Calculated properties

At the transition-state theory on rev-vdW-DF2//r²SCAN+rVV10 (no better than guessing on published processes) level, the initial uptake of dicarbonyl(methylcyclopentadienyl)(nitrosyl)molybdenum after the inhibitor bis(dimethylamino)dimethylsilane (100 Pa; a full layer wherever it stays) on Mo(110) (bare) against a-Si3N4 terminated by NH2 at 4.3 per nm² and NH at 4.3 per nm² (10 Pa precursor partial pressure) (remark: this method missed its lab check on sticking probabilities; first steps on ideal surfaces, not a film's selectivity; one patch of a glass that a learned potential made; the slab has a lower form; this approach missed its lab check on selectivity; uptake on Mo(110) is rough) shows a base-10 logarithm of the uptake rate on Mo(110) relative to Si3N4 at 150 °C of 8.1, a base-10 logarithm of the uptake rate on Mo(110) relative to Si3N4 at 250 °C of 6.5 and a base-10 logarithm of the uptake rate on Mo(110) relative to Si3N4 at 350 °C of 5.4.